DFT results

Pt3In2Sb [Cmcm], (010) surface, 3.5 Å film
functional: r2SCAN
mean distance to the nearest neighbour: 2.647 Å
distance between the film's outermost nuclei: 2.964 Å
shortest distance between two atoms: 2.607 Å

IrB₂ [Pmmn], (001) slab, 8.0 Å slab
functional: r2SCAN
mean distance to the nearest neighbour: 1.937 Å
distance between the film's outermost nuclei: 6.398 Å
shortest distance between two atoms: 1.675 Å

MgCdZn₃Te₅ [R3m], (112̄0) slab, 6.6 Å slab
functional: r2SCAN
mean distance to the nearest neighbour: 2.639 Å
distance between the film's outermost nuclei: 5.068 Å
shortest distance between two atoms: 2.581 Å

Ti2Pt [I4/mmm], (100) surface, 9.4 Å film
functional: r2SCAN
mean distance to the nearest neighbour: 2.627 Å
distance between the film's outermost nuclei: 7.687 Å
shortest distance between two atoms: 2.603 Å

BaCu₂Al [R3̄m], (101̄0) slab, 3.7 Å slab
functional: PBEsol
mean distance to the nearest neighbour: 2.558 Å
distance between the film's outermost nuclei: 2.776 Å
shortest distance between two atoms: 2.313 Å

YInV₂O₈ [I4̄m2], (100) slab, 3.5 Å slab
functional: HSE06
mean distance to the nearest neighbour: 1.784 Å
distance between the film's outermost nuclei: 2.563 Å
shortest distance between two atoms: 1.655 Å

Y₃PtIn₃Sn₂, (101̄0) slab, about 13 Å thick, orientation given in the ordered crystal's axes, with lead in place of the outermost tin
functional: PBEsol
mean distance to the nearest neighbour: 2.883 Å
height between the outermost atoms: 11.38 Å
distance from a replaced site to the nearest atom of the rest of the film: 3.043 Å

MoReS₃Te [Pm], nanosheet, 2L
functional: r²SCAN+D3(BJ)
mean distance to the nearest neighbour: 2.434 Å
height between the outermost atoms: 10.01 Å
mean spacing of the layers: 6.457 Å

PdAg [P6̄m2], (112̄0) slab, 4.2 Å slab
functional: r2SCAN
mean distance to the nearest neighbour: 2.713 Å
distance between the film's outermost nuclei: 2.796 Å
shortest distance between two atoms: 2.585 Å

Ca₂ScBiO₆ [P2₁/c], (010) slab, 5.8 Å slab
functional: HSE06
mean distance to the nearest neighbour: 2.047 Å
distance between the film's outermost nuclei: 5.215 Å
shortest distance between two atoms: 1.903 Å

MgNiO₃ [R3̄], (0001) slab, 13.5 Å slab
functional: HSE06
mean distance to the nearest neighbour: 1.863 Å
distance between the film's outermost nuclei: 11.22 Å
shortest distance between two atoms: 1.816 Å

D019 WIr3 [P63/mmc], (10-11) surface, 6.4 Å film
functional: r2SCAN
mean distance to the nearest neighbour: 2.613 Å
distance between the film's outermost nuclei: 5.681 Å
shortest distance between two atoms: 2.589 Å

Ca3Pd2Au, (110) film, about 7 Å thick, with Hg for the outermost Au
functional: PBEsol
mean distance to the nearest neighbour: 2.949 Å
height between the outermost atoms: 5.081 Å
distance from a replaced site to the nearest atom of the rest of the film: 3.062 Å

Pd₃Cu [P6₃/mmc], (0001) slab, 11.1 Å slab
functional: r2SCAN
mean distance to the nearest neighbour: 2.678 Å
distance between the film's outermost nuclei: 8.944 Å
shortest distance between two atoms: 2.670 Å

Nb5Bi [Cmmm], (100) surface, 6.9 Å film
functional: r2SCAN
mean distance to the nearest neighbour: 2.849 Å
distance between the film's outermost nuclei: 4.887 Å
shortest distance between two atoms: 2.805 Å

PdNi₆ [R3̄m], (112̄0) slab, 5.0 Å slab
functional: PBEsol
mean distance to the nearest neighbour: 2.380 Å
distance between the film's outermost nuclei: 4.226 Å
shortest distance between two atoms: 2.344 Å